{"compound": "tantalum mononitride", "space_group": "P-6m2, #187", "system": "WC prototype, isotropic in-plane tensile strain in (11-20), out-of-plane dimension relaxed", "method": "DFT (r2SCAN)", "strain energy at 12% biaxial strain [meV atom⁻¹]": 587.1, "strain energy at 14% biaxial strain [meV atom⁻¹]": 741.7, "strain energy at 16% biaxial strain [meV atom⁻¹]": 865.0}
{"compound": "nickel monoaluminide", "space_group": "Pm-3m, #221", "system": "shear plane (110), shear direction [001], remaining stresses zero", "method": "DFT (r2SCAN)", "remark": "past the first instability in r2SCAN", "E_strain at shear strain γ = 21% [meV atom⁻¹]": 178.8, "E_strain at shear strain γ = 24.5% [meV atom⁻¹]": 226.8, "E_strain at shear strain γ = 28% [meV atom⁻¹]": 274.6, "E_strain at shear strain γ = 31.5% [meV atom⁻¹]": 321.9}
{"compound": "gallium(III) nitride", "space_group": "P63mc, #186", "system": "periodically ordered alloy containing 1 Sc_Ga per 4 Ga lattice sites, wurtzite-type, uncharged Ga3ScN4 cell in space group P3m1 with full (0001) monolayers of Sc, [0001] tensile loading with all other stresses relaxed to zero", "method": "DFT (r2SCAN)", "deformation energy ΔE at 15% strain in tension [meV atom⁻¹]": 204.4, "deformation energy ΔE at 16.2% strain in tension [meV atom⁻¹]": 232.2, "deformation energy ΔE at 17.5% strain in tension [meV atom⁻¹]": 259.4}
{"compound": "lithium tantalate", "space_group": "R3c, #161", "system": "LiNbO3-type, uniaxial strain perpendicular to (0001), lateral lattice parameters fixed", "method": "DFT (r2SCAN)", "remark": "past the first instability in r2SCAN", "deformation energy ΔE at 12% strain in tension [meV atom⁻¹]": 112.6, "deformation energy ΔE at 15% strain in tension [meV atom⁻¹]": 166.3, "deformation energy ΔE at 16.8% strain in tension [meV atom⁻¹]": 201.0, "deformation energy ΔE at 17.5% strain in tension [meV atom⁻¹]": 215.1, "deformation energy ΔE at 18% strain in tension [meV atom⁻¹]": 225.2, "deformation energy ΔE at 18.4% strain in tension [meV atom⁻¹]": 232.1}
{"compound": "silicon", "space_group": "Fd-3m, #227", "system": "periodically ordered alloy containing 1 Ge_Si per 8 Si lattice sites, charge-neutral Si7Ge cell with P-43m symmetry, sheared on the (111) plane in the [11-2] direction, remaining stresses relaxed to zero", "method": "DFT (r2SCAN)", "E_strain at shear strain γ = 21% [meV atom⁻¹]": 131.1, "E_strain at shear strain γ = 24.5% [meV atom⁻¹]": 168.7, "E_strain at shear strain γ = 28% [meV atom⁻¹]": 208.1, "E_strain at shear strain γ = 31.5% [meV atom⁻¹]": 249.0, "E_strain at shear strain γ = 35% [meV atom⁻¹]": 290.6, "E_strain at shear strain γ = 38.5% [meV atom⁻¹]": 331.9}
{"compound": "barium titanium oxide", "space_group": "P4mm, #99", "system": "tetragonal perovskite structure, in tension along [001], other stresses relaxed", "method": "DFT (r2SCAN)", "remark": "in r2SCAN the structure is unstable, or nearly so, even before it's strained; the structure may change to another form before the highest stress", "deformation energy ΔE at 12.5% strain in tension [meV atom⁻¹]": 26.4, "deformation energy ΔE at 15% strain in tension [meV atom⁻¹]": 33.5, "deformation energy ΔE at 17.5% strain in tension [meV atom⁻¹]": 40.7, "deformation energy ΔE at 20% strain in tension [meV atom⁻¹]": 48.1, "deformation energy ΔE at 22.5% strain in tension [meV atom⁻¹]": 55.9, "deformation energy ΔE at 25% strain in tension [meV atom⁻¹]": 64.5}
{"compound": "GaAs", "space_group": "F-43m", "system": "in shear on (110) along [001], other stresses relaxed", "method": "DFT (r2SCAN)", "E_strain at shear strain γ = 1.4% [meV atom⁻¹]": 0.8, "E_strain at shear strain γ = 3.5% [meV atom⁻¹]": 5.2, "E_strain at shear strain γ = 7% [meV atom⁻¹]": 21.0, "E_strain at shear strain γ = 10.5% [meV atom⁻¹]": 47.1, "E_strain at shear strain γ = 14% [meV atom⁻¹]": 83.6, "E_strain at shear strain γ = 17.5% [meV atom⁻¹]": 130.2}
{"compound": "indium(III) phosphide", "space_group": "F-43m, #216", "system": "(111) biaxial tension, equal in-plane strains, zero out-of-plane normal stress", "method": "DFT (r2SCAN)", "strain energy at 0.8% biaxial strain [meV atom⁻¹]": 1.5, "strain energy at 2% biaxial strain [meV atom⁻¹]": 9.1, "strain energy at 4% biaxial strain [meV atom⁻¹]": 34.7, "strain energy at 6% biaxial strain [meV atom⁻¹]": 74.6, "strain energy at 8% biaxial strain [meV atom⁻¹]": 126.5, "strain energy at 10% biaxial strain [meV atom⁻¹]": 188.2}
{"compound": "germanium", "space_group": "Fd-3m, #227", "system": "periodically ordered alloy containing 1 Pb_Ge per 16 Ge lattice sites, Ge15Pb (F-43m), uncharged cell, stretched in the [111] direction with all other strains free to relax", "method": "DFT (r2SCAN)", "deformation energy ΔE at 15% strain in tension [meV atom⁻¹]": 167.3, "deformation energy ΔE at 16.5% strain in tension [meV atom⁻¹]": 193.1, "deformation energy ΔE at 17.5% strain in tension [meV atom⁻¹]": 211.5, "deformation energy ΔE at 18.8% strain in tension [meV atom⁻¹]": 233.3, "deformation energy ΔE at 20% strain in tension [meV atom⁻¹]": 254.3}
{"compound": "Si3N4", "space_group": "P63/m", "system": "β-Si3N4-type structure, in biaxial tension in (10-10), equal strains in the plane, free along its normal", "method": "DFT (r2SCAN)", "strain energy at 12% biaxial strain [meV atom⁻¹]": 382.7, "strain energy at 13% biaxial strain [meV atom⁻¹]": 439.8, "strain energy at 13.5% biaxial strain [meV atom⁻¹]": 468.9}
{"compound": "ruthenium aluminide", "space_group": "Pm-3m, #221", "system": "shear plane (112), shear direction [-1-11], remaining stresses zero", "method": "DFT (r2SCAN)", "E_strain at shear strain γ = 21% [meV atom⁻¹]": 164.9}
{"compound": "Mo", "space_group": "Im-3m", "system": "in tension along [211], other stresses relaxed", "method": "DFT (r2SCAN)", "deformation energy ΔE at 15% strain in tension [meV atom⁻¹]": 220.3, "deformation energy ΔE at 17.5% strain in tension [meV atom⁻¹]": 279.5, "deformation energy ΔE at 20% strain in tension [meV atom⁻¹]": 340.7, "deformation energy ΔE at 21.2% strain in tension [meV atom⁻¹]": 371.2, "deformation energy ΔE at 22.5% strain in tension [meV atom⁻¹]": 399.9}
{"compound": "aluminum nitride", "space_group": "P63mc, #186", "system": "periodically ordered alloy containing 1 In_Al per 8 Al lattice sites, B4 parent lattice, cell formula Al7InN8, cell symmetry P3m1, total charge 0, shear plane (10-10), shear direction [-12-10], all other stresses zero", "method": "DFT (r2SCAN)", "E_strain at shear strain γ = 1.4% [meV atom⁻¹]": 0.8, "E_strain at shear strain γ = 3.5% [meV atom⁻¹]": 5.0, "E_strain at shear strain γ = 7% [meV atom⁻¹]": 19.7, "E_strain at shear strain γ = 10.5% [meV atom⁻¹]": 43.4, "E_strain at shear strain γ = 14% [meV atom⁻¹]": 74.9, "E_strain at shear strain γ = 17.5% [meV atom⁻¹]": 112.5}
{"compound": "aluminium oxide", "space_group": "R-3c, #167", "system": "corundum structure, (11-20)[1-100] shear, all other stress components relaxed", "method": "DFT (r2SCAN)", "E_strain at shear strain γ = 1.4% [meV atom⁻¹]": 0.9, "E_strain at shear strain γ = 3.5% [meV atom⁻¹]": 5.4, "E_strain at shear strain γ = 7% [meV atom⁻¹]": 21.4, "E_strain at shear strain γ = 10.5% [meV atom⁻¹]": 46.9, "E_strain at shear strain γ = 14% [meV atom⁻¹]": 80.1}
{"compound": "copper", "space_group": "Fm-3m, #225", "system": "shear plane (111), shear direction [11-2], remaining stresses zero", "method": "DFT (r2SCAN)", "E_strain at shear strain γ = 1.4% [meV atom⁻¹]": 0.3, "E_strain at shear strain γ = 3.5% [meV atom⁻¹]": 1.5, "E_strain at shear strain γ = 7% [meV atom⁻¹]": 5.4, "E_strain at shear strain γ = 10.5% [meV atom⁻¹]": 10.8, "E_strain at shear strain γ = 12.2% [meV atom⁻¹]": 13.8, "E_strain at shear strain γ = 14% [meV atom⁻¹]": 16.8}
{"compound": "silicon carbide", "space_group": "P63mc, #186", "system": "4H, compression ∥ [10-10], uniaxial stress condition", "method": "DFT (r2SCAN)", "deformation energy (12% compressive strain) [meV atom⁻¹]": 252.6, "deformation energy (14% compressive strain) [meV atom⁻¹]": 344.0, "deformation energy (16% compressive strain) [meV atom⁻¹]": 446.1, "deformation energy (16.6% compressive strain) [meV atom⁻¹]": 477.0, "deformation energy (17.3% compressive strain) [meV atom⁻¹]": 518.6, "deformation energy (18% compressive strain) [meV atom⁻¹]": 553.9}